Simulation summary

compound & space group & method & result & measured \\
\hline
RhRu(PO₄)₂ & C2/m & DFT (r2SCAN) & theoretical minimum direct band gap 0.76 eV & - \\
Sr₄FeO₅ & Pmmn & r²SCAN+U & theoretical minimum direct band gap 2.62 eV & - \\
In₂O₃ (indium oxide) & Pbcn & r²SCAN+rVV10 & theoretical minimum direct band gap 1.60 eV & In2O3 (cubic, Ia-3): band gap 2.8 eV (direct) \\
NaLiMgSe₂ & P3m1 & r²SCANh & theoretical minimum direct band gap 3.38 eV; density 3.17 g/cm³; decomposition energy (negative if stable) -13 meV per atom & - \\